Computed values

Ruddlesden-Popper Ba2ZrO4 (I4/mmm) was studied in DFT (r2SCAN), where its computed band gap equals 3.60 eV.
Within DFT (PBEsol), TaWMo2S8 (#156) is found to have a computed band gap of 0.00 eV.